DFT results

CdBe$_2$STe$_2$ (space group C222, #21) was studied in DFT-PBEsol, where its Hill shear modulus equals 30.67 GPa, its Hill-averaged Young's modulus equals 79.55 GPa, its Voigt-Reuss-Hill Poisson ratio ν$_{VRH}$ equals 0.297, its longitudinal acoustic velocity (polycrystalline average) equals 4.356 km/s, its isotropic aggregate V$_S$ equals 2.341 km/s and its Θ$_D$ (elastic) equals 283.6 K.
ZrNb$_2$C$_2$ (space group Immm, #71) was studied in PET-MAD-S 1.6 (machine-learned potential), where its E$_f$ equals -0.77 eV/atom.
Sb$_3$AlN$_3$P (space group P3m1, #156) was studied in DFT-r2SCAN, where its density of states N(E) averaged over approximately E$_F$ ± 0.2 eV equals 0.127 states/eV per atom.
Ba$_2$CaZnO$_4$ (space group Cmmm, #65) was studied in DFT (LDA), where its cell volume per atom equals 16.7 Å3/atom.